Relaxed structures from a DFT study of Ni on Ga's site at the P core of the 90° Shockley partial in GaP (F-43m)

They can include metastable forms and reference structures, such as a clean host or a free molecule. Learned potentials proposed many of the starting structures, and made any amorphous part.

The defect in the dipole's cell (Ga287NiP288, charge -3), relaxed in r2SCAN:
576
Lattice="18.8726 -18.9398 0.0166 21.1277 18.9398 -0.0294 0 0 15.4207" pbc="T T T"
Ga 21.838 -15.377 0.011
P 15.066 -13.017 0.01
P 21.747 -13.013 0.007
Ga 17.292 -12.226 0.01
P 10.559 -9.852 0.018
P 17.273 -9.857 0.007
Ga 19.503 -9.071 0.007
P 19.545 -6.707 0.007
P 26.167 -6.711 0.004
Ga 8.264 -5.873 0.015
Ga 15.1 -5.898 0.001
Ga 21.775 -5.913 0.006
Ga 28.384 -5.927 0.026
P 21.897 -3.552 0.002
P 28.461 -3.578 0.033
P 34.827 -3.647 -0.007
P 8.174 -3.511 0.012
Ga 3.651 -2.753 0.013
Ga 17.501 -2.755 0.002
Ga 24.131 -2.75 0.004
P 17.837 -0.406 0.002
Ga 1.045 0.398 0.015
Ga 7.591 0.395 0.048
P 34.066 2.712 0.016
P 20.346 2.757 -0.001
P 13.816 2.888 -0.007
Ga 16.01 3.607 0.002
Ga 22.596 3.551 0.001
Ga 36.277 3.551 -0.014
P 16.078 5.95 0.008
P 22.693 5.917 0
P 29.435 5.869 0.027
Ga 18.286 6.72 0
Ga 24.941 6.695 0.006
Ga 31.671 6.686 0.007
P 11.669 9.054 -0.008
P 18.299 9.072 0.004
P 24.961 9.068 -0.002
Ga 13.877 9.825 0.028
Ga 20.509 9.866 -0.005
Ga 27.197 9.865 0.008
P 20.464 12.227 -0.009
P 27.164 12.238 -0.008
Ga 16.042 12.953 -0.007
Ga 22.678 13.02 -0.013
P 22.565 15.381 -0.022
Ga 18.111 16.154 -0.023
P 3.296 -0.398 0.067
P 13.847 12.164 0.071
Ga 30.677 -2.778 0.234
Ga 13.39 0.589 0.234
Ga 29.472 3.453 0.159
P 31.134 -0.511 0.896
Ga 11.165 0.587 1.293
P 33.321 -0.601 1.624
P 11.772 -3.423 1.788
P 10.555 2.833 1.825
P 16.311 -16.173 1.933
Ga 18.523 -15.375 1.938
P 18.422 -13.014 1.935
P 25.041 -12.978 1.913
Ga 13.891 -12.261 1.937
Ga 20.638 -12.225 1.934
P 13.908 -9.866 1.932
P 20.611 -9.864 1.931
P 27.22 -9.855 1.916
Ga 16.149 -9.07 1.937
Ga 22.826 -9.065 1.931
Ga 29.441 -9.121 1.93
P 29.431 -6.795 1.939
P 16.196 -6.695 1.941
P 22.861 -6.711 1.93
P 9.45 -6.625 1.937
Ga 18.444 -5.913 1.936
Ga 25.08 -5.92 1.928
Ga 11.709 -5.812 1.873
P 25.182 -3.571 1.921
P 4.822 -3.526 1.948
P 18.573 -3.549 1.941
Ga 33.732 -2.902 1.93
Ga 14.126 -2.695 1.904
Ga 20.827 -2.749 1.929
Ga 27.386 -2.728 1.934
P 21.149 -0.397 1.912
P 27.872 -0.433 1.896
Ga 23.428 0.39 1.869
Ga 37.737 0.404 1.895
P 23.715 2.75 1.914
P 4.069 2.766 1.921
P 17.048 2.759 1.929
Ga 32.709 3.394 1.928
Ga 26.014 3.503 1.924
Ga 6.239 3.615 1.889
Ga 19.267 3.552 1.93
Ga 12.719 3.674 1.899
P 32.79 5.829 1.914
P 19.368 5.914 1.928
P 26.068 5.891 1.924
P 12.766 6 1.926
Ga 8.369 6.749 1.874
Ga 14.983 6.721 1.935
Ga 21.592 6.71 1.927
P 21.618 9.076 1.925
P 28.336 9.07 1.935
Ga 17.189 9.848 1.932
Ga 23.846 9.87 1.925
P 17.146 12.198 1.931
P 23.812 12.239 1.918
Ga 19.34 13.005 1.919
Ga 26.04 13.047 1.922
P 19.228 15.362 1.906
Ga 21.417 16.17 1.903
P 21.1 18.53 1.904
Ga 9.44 -9.027 1.951
Ga 31.621 -6.014 2.038
Ga 7.055 -2.681 1.979
P 14.64 -0.38 1.978
Ga 4.444 0.409 1.979
Ga 16.84 0.395 1.955
P 30.481 2.475 2.044
Ga 28.331 6.67 1.963
P 14.985 9.061 1.951
P 6.732 -0.325 2.099
P 31.571 -3.695 2.175
Ni 29.865 0.318 2.406
P 11.317 -0.346 3.522
Ga 26.662 0.352 3.71
Ga 34.246 0.364 3.671
Ga 26.119 -9.098 3.848
P 12.813 -6.63 3.833
P 28.328 -3.74 3.839
Ga 24.133 -2.762 3.843
Ga 10.755 -2.639 3.768
P 24.418 -0.415 3.825
P 36.579 -0.413 3.761
Ga 1.062 0.402 3.84
P 34.023 2.726 3.814
P 13.746 2.767 3.815
P 7.282 2.892 3.837
Ga 22.61 3.545 3.842
Ga 36.258 3.535 3.818
Ga 9.479 3.662 3.769
P 22.706 5.918 3.849
P 9.468 6 3.795
Ga 24.954 6.704 3.847
Ga 31.666 6.665 3.84
P 24.981 9.086 3.848
P 20.455 12.215 3.846
P 27.219 12.294 3.846
Ga 22.668 13.011 3.843
P 22.549 15.371 3.832
Ga 18.108 16.177 3.824
P 19.643 -16.175 3.863
Ga 21.847 -15.377 3.867
P 15.058 -13.031 3.857
P 21.743 -13.019 3.861
Ga 17.287 -12.236 3.86
Ga 23.947 -12.224 3.855
P 10.558 -9.866 3.871
P 17.274 -9.867 3.859
P 23.91 -9.873 3.856
Ga 19.504 -9.078 3.858
Ga 12.788 -9.028 3.851
P 26.122 -6.764 3.855
P 19.548 -6.715 3.858
Ga 28.34 -6.045 3.861
Ga 15.08 -5.873 3.866
Ga 21.776 -5.915 3.855
Ga 8.337 -5.769 3.871
P 21.9 -3.558 3.853
P 34.833 -3.621 3.873
P 15.18 -3.502 3.875
P 8.356 -3.353 3.874
Ga 3.628 -2.762 3.864
Ga 17.475 -2.739 3.866
P 3.295 -0.403 3.861
P 17.832 -0.392 3.917
Ga 13.53 0.388 3.887
Ga 20.093 0.398 3.868
P 27.099 2.699 3.867
P 20.358 2.757 3.853
Ga 29.451 3.389 3.906
Ga 15.957 3.545 3.851
P 29.43 5.834 3.905
P 16.049 5.906 3.86
Ga 18.264 6.693 3.855
Ga 11.673 6.753 3.85
P 11.665 9.085 3.857
P 18.287 9.051 3.855
Ga 13.885 9.819 3.885
Ga 20.498 9.854 3.852
Ga 27.223 9.9 3.855
P 13.862 12.148 3.922
Ga 16.041 12.97 3.864
Ga 30.426 -2.813 4.089
Ga 7.727 0.584 4.098
P 29.908 -0.518 4.421
Ga 9.947 0.581 5.162
P 27.843 -0.582 5.52
P 33.411 -0.465 5.685
Ga 37.71 0.395 5.692
P 10.523 2.827 5.68
Ga 12.726 3.58 5.749
Ga 8.373 6.741 5.738
P 21.11 18.541 5.733
P 16.288 -16.179 5.778
Ga 18.51 -15.385 5.787
P 18.414 -13.021 5.789
P 25.04 -12.977 5.795
Ga 13.929 -12.227 5.784
Ga 20.633 -12.232 5.789
P 20.605 -9.87 5.788
P 27.222 -9.857 5.776
P 13.921 -9.846 5.776
Ga 16.161 -9.064 5.784
Ga 22.82 -9.073 5.782
Ga 29.436 -9.102 5.802
Ga 9.44 -9.034 5.795
P 29.43 -6.771 5.807
P 16.206 -6.696 5.78
P 22.85 -6.72 5.785
P 9.448 -6.633 5.797
Ga 18.452 -5.915 5.784
Ga 25.069 -5.946 5.782
Ga 11.705 -5.817 5.779
P 4.798 -3.552 5.784
P 18.584 -3.554 5.782
P 25.148 -3.602 5.783
P 11.759 -3.424 5.778
Ga 27.361 -2.864 5.753
Ga 20.836 -2.754 5.781
Ga 33.714 -2.82 5.782
Ga 7.016 -2.695 5.782
Ga 14.083 -2.676 5.824
P 21.162 -0.403 5.789
Ga 4.288 0.4 5.819
Ga 16.687 0.402 5.835
Ga 23.406 0.403 5.763
P 4.063 2.769 5.782
P 17.029 2.756 5.784
P 23.697 2.76 5.78
Ga 19.261 3.541 5.776
Ga 25.978 3.532 5.755
Ga 32.895 3.509 5.785
Ga 6.242 3.615 5.786
P 12.754 5.935 5.763
P 19.363 5.908 5.781
P 26.054 5.909 5.783
P 32.833 5.894 5.771
Ga 14.966 6.698 5.789
Ga 21.591 6.7 5.775
Ga 28.314 6.685 5.797
P 14.979 9.045 5.808
P 21.615 9.067 5.777
P 28.331 9.079 5.79
Ga 17.187 9.831 5.783
Ga 23.843 9.857 5.774
P 17.151 12.18 5.78
P 23.803 12.224 5.768
Ga 19.34 13.009 5.771
Ga 26.029 13.028 5.767
P 19.228 15.371 5.755
Ga 21.419 16.177 5.758
Ga 31.633 -6.014 5.861
P 31.585 -3.685 5.931
P 6.478 -0.379 5.855
P 14.388 -0.324 5.943
P 30.674 2.671 5.901
Ga 31.204 0.327 6.151
P 9.794 -0.37 7.371
Ga 26.879 0.358 7.54
Ga 10.4 -2.664 7.616
P 24.545 -0.405 7.646
Ga 34.511 0.362 7.566
Ga 9.495 3.632 7.624
P 19.635 -16.175 7.717
Ga 21.838 -15.377 7.72
P 15.065 -13.017 7.717
P 21.747 -13.013 7.717
Ga 17.294 -12.226 7.719
Ga 23.943 -12.186 7.711
P 10.557 -9.863 7.728
P 17.273 -9.857 7.717
P 23.922 -9.837 7.711
Ga 12.797 -9.055 7.707
Ga 19.504 -9.071 7.716
Ga 26.14 -9.062 7.703
P 12.84 -6.673 7.687
P 19.546 -6.707 7.717
P 26.164 -6.712 7.712
Ga 8.264 -5.875 7.724
Ga 15.099 -5.901 7.711
Ga 21.777 -5.912 7.714
Ga 28.382 -5.943 7.73
P 28.442 -3.586 7.724
P 34.824 -3.645 7.698
P 8.174 -3.513 7.722
P 15.228 -3.539 7.707
P 21.901 -3.55 7.714
Ga 3.651 -2.752 7.722
Ga 17.501 -2.756 7.712
Ga 24.138 -2.749 7.701
P 17.837 -0.407 7.713
P 36.73 -0.422 7.659
Ga 1.043 0.398 7.722
Ga 20.074 0.399 7.697
P 27.117 2.721 7.676
P 34.069 2.708 7.707
P 7.334 2.779 7.693
P 20.345 2.756 7.709
P 13.816 2.888 7.703
Ga 16.01 3.607 7.711
Ga 22.595 3.552 7.702
Ga 36.287 3.553 7.694
P 16.078 5.949 7.716
P 22.692 5.917 7.708
P 29.431 5.854 7.735
P 9.464 5.972 7.66
Ga 11.675 6.719 7.689
Ga 18.286 6.719 7.709
Ga 24.939 6.695 7.709
Ga 31.675 6.673 7.701
P 11.669 9.055 7.699
P 18.299 9.072 7.713
P 24.96 9.067 7.708
Ga 13.878 9.822 7.736
Ga 20.509 9.866 7.704
Ga 27.197 9.862 7.716
P 20.464 12.227 7.699
P 27.164 12.236 7.702
Ga 16.043 12.952 7.703
Ga 22.678 13.02 7.697
P 22.565 15.381 7.687
Ga 18.111 16.151 7.687
P 3.294 -0.397 7.776
Ga 7.591 0.395 7.757
Ga 29.43 3.45 7.771
P 13.847 12.164 7.775
Ga 30.666 -2.876 7.927
Ga 13.39 0.589 7.943
P 31.268 -0.591 8.446
Ga 11.165 0.587 9.002
P 33.331 -0.599 9.369
P 11.771 -3.426 9.498
P 10.554 2.833 9.534
P 16.316 -16.172 9.642
Ga 18.53 -15.374 9.647
P 18.424 -13.013 9.645
P 25.041 -12.978 9.623
Ga 13.903 -12.262 9.648
Ga 20.64 -12.224 9.644
P 13.906 -9.869 9.642
P 20.613 -9.863 9.642
P 27.22 -9.856 9.627
Ga 16.15 -9.072 9.647
Ga 22.828 -9.064 9.642
Ga 29.442 -9.129 9.64
P 29.433 -6.799 9.647
P 22.861 -6.708 9.641
P 9.449 -6.63 9.647
Ga 18.443 -5.914 9.646
Ga 25.082 -5.928 9.638
Ga 11.709 -5.815 9.583
P 25.175 -3.57 9.634
Ga 33.747 -2.918 9.646
Ga 27.397 -2.812 9.65
Ga 14.125 -2.696 9.614
Ga 20.827 -2.749 9.639
P 27.707 -0.455 9.577
P 21.145 -0.396 9.625
Ga 23.419 0.399 9.572
Ga 37.743 0.405 9.603
P 4.07 2.766 9.629
P 17.048 2.759 9.639
P 23.708 2.756 9.625
Ga 32.826 3.414 9.641
Ga 26.001 3.508 9.628
Ga 6.239 3.614 9.599
Ga 19.267 3.552 9.639
Ga 12.718 3.673 9.609
P 32.789 5.831 9.627
P 19.367 5.914 9.638
P 26.061 5.89 9.635
P 12.766 5.999 9.635
Ga 8.369 6.747 9.584
Ga 14.983 6.719 9.644
Ga 21.591 6.71 9.637
P 21.617 9.076 9.635
P 28.336 9.064 9.645
Ga 17.19 9.846 9.641
Ga 23.845 9.869 9.634
P 17.148 12.196 9.639
P 23.812 12.238 9.628
Ga 19.343 13.003 9.628
Ga 26.039 13.048 9.631
P 19.23 15.36 9.615
Ga 21.419 16.169 9.612
P 21.103 18.53 9.614
Ga 9.44 -9.032 9.659
P 16.195 -6.697 9.651
P 4.822 -3.525 9.656
P 18.573 -3.549 9.651
Ga 7.055 -2.681 9.688
P 14.638 -0.381 9.688
Ga 4.446 0.409 9.687
Ga 16.837 0.395 9.664
Ga 28.321 6.663 9.669
P 14.986 9.058 9.659
Ga 31.63 -6.043 9.751
P 6.734 -0.325 9.808
P 30.486 2.648 9.772
P 31.583 -3.713 9.883
Ga 29.876 0.339 10.098
P 11.316 -0.346 11.231
Ga 34.286 0.37 11.439
P 12.812 -6.632 11.543
Ga 10.755 -2.639 11.478
P 24.401 -0.407 11.539
P 36.6 -0.415 11.476
Ga 1.069 0.403 11.548
Ga 26.624 0.371 11.475
P 13.746 2.767 11.525
P 7.281 2.891 11.548
Ga 36.283 3.541 11.535
Ga 9.479 3.661 11.479
P 9.468 5.999 11.506
P 22.55 15.37 11.542
Ga 18.118 16.17 11.537
P 19.647 -16.174 11.572
Ga 21.85 -15.376 11.576
P 15.062 -13.028 11.572
P 21.744 -13.019 11.571
Ga 17.293 -12.234 11.571
Ga 23.948 -12.224 11.565
P 10.557 -9.868 11.582
P 17.276 -9.866 11.57
P 23.91 -9.873 11.567
Ga 19.506 -9.076 11.569
Ga 26.12 -9.102 11.559
Ga 12.789 -9.03 11.564
P 26.122 -6.766 11.568
P 19.55 -6.713 11.569
Ga 28.345 -6.073 11.577
Ga 15.079 -5.874 11.576
Ga 21.778 -5.913 11.567
Ga 8.336 -5.769 11.581
P 28.333 -3.758 11.57
P 21.9 -3.554 11.564
P 34.839 -3.625 11.589
P 15.178 -3.503 11.585
P 8.356 -3.354 11.583
Ga 3.63 -2.762 11.573
Ga 24.134 -2.763 11.563
Ga 17.473 -2.74 11.576
P 3.299 -0.403 11.57
P 17.827 -0.392 11.626
Ga 13.529 0.388 11.597
Ga 20.086 0.4 11.579
P 27.085 2.711 11.588
P 34.044 2.727 11.55
P 20.357 2.758 11.564
Ga 15.957 3.544 11.561
Ga 22.608 3.549 11.559
P 16.049 5.905 11.57
P 22.704 5.92 11.56
P 29.426 5.853 11.626
Ga 18.264 6.692 11.565
Ga 24.951 6.704 11.563
Ga 31.676 6.666 11.568
Ga 11.674 6.75 11.561
P 18.287 9.05 11.566
P 11.666 9.082 11.568
P 24.98 9.086 11.558
Ga 13.888 9.808 11.595
Ga 20.498 9.853 11.562
Ga 27.221 9.902 11.564
P 13.869 12.138 11.636
P 20.456 12.214 11.556
P 27.218 12.295 11.553
Ga 16.047 12.964 11.575
Ga 22.669 13.01 11.552
Ga 29.423 3.451 11.713
Ga 30.454 -2.908 11.824
Ga 7.727 0.584 11.808
P 29.897 -0.604 12.38
Ga 9.946 0.58 12.873
P 27.819 -0.593 13.252
P 33.408 -0.474 13.408
Ga 37.731 0.398 13.41
P 10.522 2.826 13.39
Ga 8.373 6.74 13.449
P 21.123 18.541 13.442
P 16.298 -16.178 13.494
Ga 18.517 -15.384 13.498
P 18.417 -13.02 13.501
P 25.039 -12.978 13.506
Ga 13.933 -12.225 13.501
Ga 20.635 -12.231 13.5
P 20.606 -9.869 13.499
P 27.222 -9.858 13.488
P 13.922 -9.844 13.488
Ga 16.162 -9.063 13.496
Ga 22.821 -9.072 13.493
Ga 29.437 -9.107 13.514
Ga 9.439 -9.03 13.51
P 29.431 -6.776 13.526
P 16.206 -6.696 13.491
P 22.85 -6.719 13.497
P 9.448 -6.63 13.506
Ga 18.452 -5.914 13.495
Ga 25.07 -5.949 13.499
Ga 11.705 -5.816 13.49
P 4.799 -3.552 13.493
P 18.582 -3.554 13.491
P 25.145 -3.601 13.5
P 11.759 -3.423 13.488
Ga 27.366 -2.9 13.496
Ga 20.832 -2.753 13.493
Ga 33.721 -2.827 13.5
Ga 7.017 -2.695 13.492
Ga 14.083 -2.676 13.534
P 21.156 -0.402 13.497
Ga 4.289 0.4 13.53
Ga 16.685 0.403 13.546
Ga 23.397 0.406 13.493
P 4.063 2.769 13.493
P 17.028 2.756 13.494
P 23.695 2.762 13.494
Ga 19.26 3.542 13.489
Ga 25.977 3.53 13.51
Ga 32.901 3.515 13.524
Ga 6.242 3.615 13.497
Ga 12.726 3.579 13.46
P 12.754 5.934 13.475
P 19.363 5.908 13.492
P 26.055 5.908 13.497
P 32.835 5.899 13.494
Ga 14.966 6.697 13.5
Ga 21.59 6.7 13.489
Ga 28.31 6.697 13.535
P 14.98 9.043 13.521
P 21.615 9.067 13.488
P 28.329 9.087 13.497
Ga 17.187 9.83 13.494
Ga 23.843 9.857 13.486
P 17.154 12.179 13.493
P 23.803 12.225 13.479
Ga 19.343 13.007 13.482
Ga 26.029 13.028 13.477
P 19.232 15.369 13.469
Ga 21.423 16.176 13.469
Ga 31.637 -6.027 13.575
P 6.479 -0.379 13.566
P 30.676 2.683 13.649
P 31.598 -3.701 13.674
P 14.387 -0.323 13.653
Ga 31.267 0.363 14.064
P 9.794 -0.369 15.082
Ga 10.401 -2.663 15.326
Ga 34.523 0.365 15.288
Ga 9.495 3.632 15.335
P 19.635 -16.175 15.43
Ga 23.943 -12.185 15.421
P 23.923 -9.837 15.422
Ga 26.141 -9.059 15.414
Ga 12.798 -9.049 15.421
P 12.841 -6.668 15.397
P 15.229 -3.537 15.417
P 24.549 -0.414 15.352
P 36.741 -0.42 15.362
Ga 20.074 0.399 15.41
Ga 26.895 0.359 15.398
P 27.142 2.722 15.4
P 7.333 2.779 15.404
P 9.463 5.972 15.371
Ga 11.675 6.719 15.4
